compound  space group  case  theory  remark  result
ZrNbMn  No. 74  +1.6% uniaxial strain along [001]  SevenNet-0 (machine-learned potential)  doubtful: it relaxed to a cell whose proportions differ from the given one's by over 8%  strain energy Es 0.548 meV/atom; uniaxial normal stress (compression negative) 0.610 GPa
TaW4CN4  No. 187  +3% biaxial strain in the (0001) plane, other dimensions held  PET-OMAD-S (machine-learned potential)  -  strain energy Es 41.72 meV/atom; average in-plane normal stress (+ tensile, − compressive) 20.42 GPa
PtS2  P-3m1  +1.6% biaxial strain in the (0001) plane, other dimensions held  PBE+D3(BJ)  -  strain energy Es 7.967 meV/atom; average in-plane normal stress (+ tensile, − compressive) 4.455 GPa
LaGdO3 (lanthanum gadolinium oxide)  No. 156  +2% biaxial strain in the (0001) plane  MACE-MPA-0 (machine-learned potential)  -  strain energy Es 8.639 meV/atom; average in-plane normal stress (+ tensile, − compressive) 4.324 GPa
alpha-quartz SiO2  P3221  +1.2% biaxial strain in the (0001) plane  PET-MAD-S 1.6 (machine-learned potential)  -  strain energy Es 1.010 meV/atom; average in-plane normal stress (+ tensile, − compressive) 1.059 GPa
MoN (molybdenum mononitride)  No. 194  +0.8% biaxial strain in the (0001) plane  PET-OMat-S (machine-learned potential)  -  strain energy Es 2.718 meV/atom; average in-plane normal stress (+ tensile, − compressive) 5.342 GPa
ZnHgSeTe  No. 160  -3% biaxial strain in the (10-10) plane  Stillinger-Weber (force field)  -  strain energy Es 13.61 meV/atom; average in-plane normal stress (+ tensile, − compressive) -2.716 GPa
ScGaAl2N4  Cm  +2.4% biaxial strain in the (010) plane  MACE-MPA-0 (machine-learned potential)  -  strain energy Es 12.94 meV/atom; average in-plane normal stress (+ tensile, − compressive) 7.210 GPa
RuCoNi  No. 8  +1.2% biaxial strain in the (100) plane  SevenNet-0 (machine-learned potential)  -  strain energy Es 1.654 meV/atom; average in-plane normal stress (+ tensile, − compressive) 1.787 GPa
ScCu3In2O6  No. 12  +1% uniaxial strain along [010]  SevenNet-l3i5 (machine-learned potential)  -  strain energy Es 0.495 meV/atom; uniaxial normal stress (compression negative) 1.136 GPa
PtNi2  I4/mmm  +1.6% uniaxial strain along [110], other dimensions held  PET-OMat-S (machine-learned potential)  -  strain energy Es 3.082 meV/atom; uniaxial normal stress (compression negative) 4.794 GPa
Pb2Ti4O9F2  No. 12  +1.12% shear strain between [010] and [100]  PBEsol  -  strain energy Es 0.281 meV/atom; shear stress σs 0.651 GPa
Ga2AlP2N  P3m1  -1.5% biaxial strain in the (11-20) plane  PBE+D3(BJ)  -  strain energy Es 5.053 meV/atom; average in-plane normal stress (+ tensile, − compressive) -3.146 GPa
Cd2Hg2SeTe3  No. 160  +1.5% biaxial strain in the (0001) plane  Stillinger-Weber (force field)  -  strain energy Es 3.545 meV/atom; average in-plane normal stress (+ tensile, − compressive) 1.154 GPa
CdZnIn4O8  No. 216  -0.75% uniaxial strain along [001]  r2SCAN  -  strain energy Es 0.298 meV/atom; uniaxial normal stress (compression negative) -0.796 GPa
GeSiO4  No. 113  +2.4% biaxial strain in the (001) plane, other dimensions held  PBEsol  -  strain energy Es 14.24 meV/atom; average in-plane normal stress (+ tensile, − compressive) 10.72 GPa
Cu2SiO4  No. 141  +0.8% biaxial strain in the (001) plane  SevenNet-l3i5 (machine-learned potential)  -  strain energy Es 1.132 meV/atom; average in-plane normal stress (+ tensile, − compressive) 2.093 GPa
CuBiSCl2  No. 63  -3% uniaxial strain along [010], other dimensions held  PBE  -  strain energy Es 3.007 meV/atom; uniaxial normal stress (compression negative) -1.264 GPa
InGaPSb  No. 156  +2.4% biaxial strain in the (0001) plane, other dimensions held  PBE  -  strain energy Es 11.91 meV/atom; average in-plane normal stress (+ tensile, − compressive) 2.735 GPa
Bi3Te2Se  No. 156  -1% biaxial strain in the (0001) plane  PBE+D3(BJ)  -  strain energy Es 1.340 meV/atom; average in-plane normal stress (+ tensile, − compressive) -0.684 GPa
ScMoGa2  No. 25  +1% biaxial strain in the (001) plane  PET-OMat-S (machine-learned potential)  -  strain energy Es 2.299 meV/atom; average in-plane normal stress (+ tensile, − compressive) 2.098 GPa
Cu2GaAlO4  No. 164  -3% biaxial strain in the (0001) plane  PBEsol  -  strain energy Es 20.44 meV/atom; average in-plane normal stress (+ tensile, − compressive) -10.71 GPa
La2Ni8AlGa  No. 187  +6.75% shear strain between [1-100] and [0001]  PET-OMat-S (machine-learned potential)  -  strain energy Es 11.46 meV/atom; shear stress σs 3.596 GPa
GeSi3  No. 156  +2% biaxial strain in the (10-10) plane  GFN1-xTB (tight binding)  -  strain energy Es 8.742 meV/atom; average in-plane normal stress (+ tensile, − compressive) 3.005 GPa